Simulation summary

Within optB88-vdW on rev-vdW-DF2 geometries, an ordered monolayer of the amine C6H7N (R-NH2 → RNH2*, R = phenyl) on unmodified TiN (100) surface (4.48 molecules/nm², 2 per cell) (remark: this kind of calculation missed its lab check; such changes were mostly too negative; noisy by about 0.05 eV) is found to have a work function shift ΔΦ on coating of -0.98 eV.
Within rev-vdW-DF2, an ordered monolayer of the alcohol C12H26O (R-OH → RO* + H*, R = dodecyl, H* on a surface anion) on bare monoclinic HfO2(-111) (2.29 molecules per nm², 1 per cell) (remark: this kind of calculation missed its lab check; such changes were mostly too negative) is found to have a work function shift ΔΦ on coating (vacuum-level step, excluding band bending) of -0.63 eV.
An ordered monolayer of the carboxylic acid C13H23F3O2 (R-COOH → RCOO* + H*, R = 12,12,12-trifluorododecyl, H* on a surface anion) on Al2O3(0001) (α phase, clean surface) (3.83 molecules/nm², 3 per cell) was studied in optB88-vdW on rev-vdW-DF2 geometries (remark: this kind of calculation missed its lab check; such changes were mostly too negative; includes a rearrangement of the surface; a surface atom has sunk, which raises the work function, and another form may be as low), where its work function shift ΔΦ on coating (vacuum-level step, excluding band bending) equals 1.67 eV.
Within rev-vdW-DF2, an ordered monolayer of the thiol C4H10S (R-SH → RS* + ½ H2, R = butyl) on clean Cu(111) (3.64 molecules/nm², 1 per cell) (remark: this kind of calculation missed its lab check; without the metal adatoms that real thiolates bind; such changes were mostly too negative) is found to have a work function shift ΔΦ on coating of -1.01 eV.
An ordered monolayer of the carboxylic acid C5H10O2 (R-COOH → RCOO* + ½ H2, R = butyl) on clean Ag(111) (4.63 molecules/nm², 1 per cell) was studied in rev-vdW-DF2 (remark: this kind of calculation missed its lab check; such changes were mostly too negative), where its work function shift ΔΦ on coating equals -0.49 eV.
Within BEEF-vdW on rev-vdW-DF2 geometries, an ordered monolayer of the phosphonic acid C10H6F17O3P (R-PO(OH)2 → RPO3H* + H*, R = 1H,1H,2H,2H-perfluorodecyl, H* on a surface anion) on bare monoclinic WO3(001) (1.84 molecules per nm², 1 per cell) (remark: this kind of calculation missed its lab check; such changes were mostly too negative; protons moved, so the layer isn't quite the equation's product) is found to have a work function shift ΔΦ on coating (vacuum-level step, excluding band bending) of -0.63 eV.
An ordered monolayer of the carboxylic acid C5H10O2 (R-COOH → RCOO* + H*, R = butyl, H* on a surface anion) on ZrO2(-111) (monoclinic, clean surface) (2.25 molecules/nm², 1 per cell) was studied in rev-vdW-DF2 (remark: this kind of calculation missed its lab check; such changes were mostly too negative), where its work function shift ΔΦ on coating (vacuum-level step, excluding band bending) equals -1.39 eV.
An ordered monolayer of the carboxylic acid C11H5F17O2 (R-COOH → RCOO* + ½ H2, R = 1H,1H,2H,2H-perfluorodecyl) on bare W(110) (2.36 molecules per nm², 1 per cell) was studied in r²SCAN+rVV10 on rev-vdW-DF2 geometries (remark: this kind of calculation missed its lab check; such changes were mostly too negative), where its work function shift ΔΦ on coating equals -1.51 eV.
An ordered monolayer of the alkyne C10H18 (R-C≡CH → RCC* + ½ H2, R = octyl) on bare Au(111) (3.92 molecules per nm², 2 per cell) was studied in r²SCAN+rVV10 on rev-vdW-DF2 geometries (remark: this kind of calculation missed its lab check; such changes were mostly too negative; without the herringbone reconstruction), where its work function shift ΔΦ on coating equals -1.88 eV.
An ordered monolayer of the phosphonic acid C6H6F9O3P (R-PO(OH)2 → RPO3H* + H*, R = 1H,1H,2H,2H-perfluorohexyl, H* on a surface anion) on bare Cu2O(111) (3.23 molecules per nm², 1 per cell) was studied in BEEF-vdW on rev-vdW-DF2 geometries (remark: this kind of calculation missed its lab check; such changes were mostly too negative; a non-stoichiometric surface may be more stable; includes a rearrangement of the surface), where its work function shift ΔΦ on coating (vacuum-level step, excluding band bending) equals 0.74 eV.
Within BEEF-vdW on rev-vdW-DF2 geometries, an ordered monolayer of the alkyne C10H18 (R-C≡CH → RCC* + ½ H2, R = octyl) on clean Co(0001) (5.44 molecules/nm², 2 per cell) (remark: this kind of calculation missed its lab check; such changes were mostly too negative) is found to have a work function shift ΔΦ on coating of -1.24 eV.
An ordered monolayer of the silanetriol C6H8O3Si (O-H* + R-Si(OH)3 → O-Si(OH)2R* + H2O, R = phenyl) on α-cristobalite SiO2(101) with 4.9 single silanols per nm² (4.9 molecules per nm², 2 per cell) was studied in r²SCAN+rVV10 on rev-vdW-DF2 geometries (remark: this kind of calculation missed its lab check; such changes were mostly too negative; the silanes aren't cross-linked; includes a rearrangement of the surface), where its work function shift ΔΦ on coating (vacuum-level step, excluding band bending) equals -0.55 eV.
Within r²SCAN+rVV10 on rev-vdW-DF2 geometries, an ordered monolayer of the alkyne C12H5F17 (R-C≡CH → RCC* + ½ H2, R = 1H,1H,2H,2H-perfluorodecyl) on bare Mo(110) (2.38 molecules per nm², 1 per cell) (remark: this kind of calculation missed its lab check; such changes were mostly too negative) is found to have a work function shift ΔΦ on coating of -0.05 eV.
Within BEEF-vdW on rev-vdW-DF2 geometries, an ordered monolayer of the phosphonic acid C11H25O3P (R-PO(OH)2 → RPO3H* + H*, R = undecyl, H* on a surface anion) on clean TiO2 anatase (101) (2.58 molecules/nm², 1 per cell) (remark: this kind of calculation missed its lab check; such changes were mostly too negative) is found to have a work function shift ΔΦ on coating (vacuum-level step, excluding band bending) of -1.25 eV.
An ordered monolayer of the carboxylic acid C3H6O2 (R-COOH → RCOO* + ½ H2, R = ethyl) on clean Ru(0001) (5.29 molecules/nm², 1 per cell) was studied in r²SCAN+rVV10 on rev-vdW-DF2 geometries (remark: this kind of calculation missed its lab check; such changes were mostly too negative), where its work function shift ΔΦ on coating equals -1.82 eV.